Computed values

Calculations on NiLa₂ in Cmcm with r²SCAN yield a L* (CIELAB colour) of 82, a CIELAB a* of -1, a CIELAB b* of 4 and a C* (CIELAB color) of 4. With r²SCAN, we obtain for Fe7GaAl4 in P-3m1 an average Bader charge of Fe of -0.69 e, an average Bader charge of Ga of -0.20 e and an average Bader charge of Al of 1.25 e. Calculations on TlCsIBr in R3m with r2SCAN+rVV10 yield a formation energy of -1.32 eV atom⁻¹. With r²SCAN, we obtain for Sr₆Ba₅ in Immm a first-neighbor distance r(Sr–Sr) of 4.03 angstrom and a shortest Ba–Sr bond length of 4.08 angstrom. With r2SCAN+U, we obtain for Cr₂MgO₆ in Amm2 a calculated min. direct gap of 2.36 eV. With r²SCAN, we obtain for Ce6PuCoTl2 in Fm-3m a number of electrons in occupied 5d states per Ce atom of 2.4, a cerium 5d band centre (filled states only, Fermi level at zero) of -1.58 eV, a number of electrons in occupied 4f states per Ce atom of 1.1, a cerium 4f band centre (filled states only, Fermi level at zero) of -0.73 eV, a number of electrons in occupied 6d states per Pu atom of 2.1 and a plutonium 6d band centre (filled states only, Fermi level at zero) of -2.01 eV. Calculations on BiGa2AlSe6 in C2/c with r2SCAN+rVV10 shifted to the HSE06 gap yield a calculated energy difference ΔE (absorption onset minus band gap) of 0.20 eV, a direct-transition absorption onset at α = 10 × 10⁴ cm⁻¹ of 3.04 eV, a direct-transition absorption coefficient α(589 nm) of 0.00 per μm and an ideal PCE at 0.5 μm absorber thickness (direct transitions only) of 13.1 %. Calculations on Au₂RbCs in Amm2 with r2SCAN shifted to the HSE06 gap + spin-orbit coupling yield a refractive index n (λ → ∞) of 3.13, a high-frequency relative permittivity of 9.78, a refractive index at 589 nm of 2.73, a long-wavelength Δn of 1.159, a birefringence at 589 nm of 0.665 and a direct-transition absorption onset at α = 1 × 10⁴ cm⁻¹ of 0.44 eV. Calculations on Al₂GaCu₂ in Pmmn with r²SCAN (remark: metallic, and in good metals electrons carry most of the heat) yield a B/G of 1.71, a longitudinal wave velocity of 5.90 km/s, a speed of sound (transverse waves) of 3.38 km/s, an average speed of sound of 3.76 km/s, a θD of 458 K and a minimal lattice thermal conductivity (k_min) of 1.2 W/m·K. Calculations on C₂₂H₂₈F₂O₉ in C2 with r2SCAN+rVV10 yield a density of states effective mass for electrons of 6.1 m_e, a conduction band effective density of states Nc at 300 K of 3.8e+20 cm⁻³, an energy of the next conduction band above the lowest one of 0.21 eV, a valence-band hole effective mass of 8.5 m_e, a hole density-of-states effective mass of 5.9 m_e and an effective DOS Nv (T = 300 K) of 3.6e+20 cm⁻³. Calculations on BiKP₄O₁₂ in P2₁ with r²SCAN yield an energy above hull (E_hull) of 0.0 meV/atom, a cohesive energy Ec of 5.07 eV atom⁻¹, a density ρ of 3.82 g/cm^3 and a SOC-corrected formation energy of -2.219 eV atom⁻¹. With r2SCAN+rVV10, we obtain for Tl₂RbCs₃H₆ in P3̄m1 an average Bader charge of Cs of 0.77 e, an average Bader charge of Rb of 0.76 e, an average Bader charge of Tl of 0.09 e and an average Bader charge of H of -0.54 e. Calculations on PuTlKBr₆ in P3̄1c with r2SCAN+rVV10 yield a magnitude of the Pu spin magnetic moment with spin-orbit coupling of 3.83 μB and a total spin magnetic moment with spin-orbit coupling of 3.86 μB per formula unit. Calculations on PdSrP in P2₁3 with r²SCAN yield a formation energy of -1.10 eV atom⁻¹. Calculations on MnAu4Zn7 in P-1 with r²SCAN yield a mean atomic volume of 15.3 A^3/atom. With HSE, we obtain for C₁₂H₁₆Cl₂N₂Si in P1̄ a calculated bandgap energy of 4.52 eV. Calculations on SnNb in Cmcm with r²SCAN yield a L* (CIELAB colour) of 77, a CIELAB a* of 0.00, a CIELAB b* of 3 and a C* (CIELAB color) of 3. Calculations on ScPd6As in P4/mmm with r²SCAN yield an average Bader charge of Sc of 1.67 e, an average Bader charge of Pd of -0.31 e and an average Bader charge of As of 0.16 e. With r2SCAN+U+rVV10, we obtain for KCdMnBr5 in C2/c a shortest Mn–Br bond length of 2.50 angstrom, a shortest Cd–Br bond length of 2.66 angstrom and a shortest K–Br bond length of 3.23 angstrom. With r2SCAN+rVV10, we obtain for Sn₂Hg₃Rb₂S₈ in P2₁/c a formation energy of -0.65 eV atom⁻¹. Calculations on SnRhAuS₃ in Cmcm with r²SCAN yield a reflectance at 450 nm of 37 %, a reflectance at 550 nm of 39 %, a reflectance at 633 nm of 43 % and a reflectance at 650 nm of 43 %. Calculations on Ga₄PdRhY₂ in Amm2 with r²SCAN yield a number of electrons in occupied 4d states per Y atom of 2.0, an yttrium 4d band centre (filled states only, Fermi level at zero) of -2.50 eV, a number of electrons in occupied 4d states per Rh atom of 8.4, a rhodium 4d band centre (filled states only, Fermi level at zero) of -2.39 eV, a number of electrons in occupied 4d states per Pd atom of 9.2 and a palladium 4d band centre (filled states only, Fermi level at zero) of -3.59 eV. Calculations on VAlAsO₆ in P4₂nm with r2SCAN+U yield a formation energy of -2.35 eV atom⁻¹. Calculations on Ta₄BC₂ in Cmcm with r²SCAN yield a formation energy of -0.69 eV atom⁻¹.